{"compound": "Ca2Pd2Al2SiGe", "space_group": "Pm", "system": "2 + 2 superlattice", "method": "PBEsol", "atomic volume [A^3/atom]": 20.3}
{"compound": "Pt₂Pd₂Fe₃Co₃", "space_group": "Pmn2₁, orthorhombic", "system": "(2+2) SL", "method": "HSE06", "magnetization M [μB per atom]": 1.68}